Computed values

formula, case, functional, remark, result
uncovered (-111) face of HfO2 in the monoclinic phase, "one impact of a neutral 25 eV N atom, incident along the normal, on a line that passes 0.80 Å from O 1.2 Å below the top and 1.59 Å from Hf 1.2 Å below the top, slab at 0 K, depths below the host's highest atom, negative above it", r2SCAN molecular dynamics, "one trajectory, not a mean", projectile depth at 0.5 fs -2.61 Å; projectile depth at 3.9 fs -1.98 Å; projectile depth at 7.3 fs -1.35 Å; projectile depth at 10.7 fs -0.72 Å; projectile depth at 14.1 fs -0.10 Å; projectile depth at 18.1 fs 0.59 Å
rearranged amorphous Si3N4 with NH2 and NH groups, "one impact of a neutral 25 eV Cl atom, incident along the normal, on a line that passes 1.12 Å from N 4.2 Å below the top and 0.41 Å from Si 5.2 Å below the top, slab at 0 K, depths below the host's highest atom, negative above it", r2SCAN molecular dynamics, "one trajectory, not a mean; a learned potential made the glass", projectile depth at 0.8 fs -1.04 Å; projectile depth at 6.1 fs -0.41 Å; projectile depth at 11.4 fs 0.22 Å; projectile depth at 16.8 fs 0.85 Å; projectile depth at 22.1 fs 1.48 Å; projectile depth at 27.5 fs 2.11 Å